Simulation summary

Task: estimate the r2SCAN+rVV10 result for S3 Sb4 Te3 (Cm).
Answer: volume 28.9 Å³ per atom

Task: estimate the r2SCAN+rVV10 result for Ag2 Hg1 Mg3 (P4/mmm).
Answer: shear modulus 31 GPa and Young's modulus 81 GPa

Task: estimate the the study of a defect in DD-RSH-CAM (with r2SCAN+rVV10's lattice and size correction) result for interstitial Te in HgTe (P3221).
Answer: defect's donor level by DD-RSH-CAM, below the conduction-band bottom 0.44 eV and defect's deepest level by DD-RSH-CAM, from the nearer band edge 0.40 eV

Q: What does HSE06 give for Ge6 O8 Si1 (F$\bar{4}$3m)?
A: The computed band gap is 3.41 eV.

Q: What does r2SCAN give for Cu1 Gd2 K1 S4 (Cmcm)?
A: The magnetic moment is 0.00 μB per atom.

Q: What does G0W0 with spin-orbit coupling give for CaNb$_{2}$O$_{6}$ (calcium metaniobate) (Pbcn)?
A: The computed band gap is 5.75 eV.

Task: estimate the r2SCAN+rVV10 result for Ge2 Sb2 Zr5 (Cmce).
Answer: volume 21.2 Å³ per atom

Task: estimate the HSE06 result for La16 O72 Si23 Sn1 (Cm).
Answer: computed band gap 5.50 eV

Task: estimate the r2SCAN result for the point defect Ne$_{\mathrm{i}}$ in Ni13 Pt2 (P$\bar{1}$).
Answer: volume that one added Ne atom takes up 9.9 Å³ and change of the cell's net moment with one Ne atom added 0.29 μB

Task: estimate the r2SCAN result for L21 Co$_{2}$MnGa(0 0 1) surface (remark: on the Co side of (001), nearest to Co).
Answer: barrier to splitting adsorbed H2O in r2SCAN 0.35 eV and transition-state energy for splitting H2O in r2SCAN -0.185 eV

Q: What does G0W0 with the Bethe-Salpeter equation (from r2SCAN) give for Se6 Si1 Sn2 (Ibam) (remark: estimated for the indirect exciton, with the direct one at 2.26 eV)?
A: The computed optical gap by G0W0 and the Bethe-Salpeter equation is 2.03 eV.

Task: estimate the r2SCAN result for ZrW2O8 (C2/c).
Answer: magnetic moment 0.00 μB per atom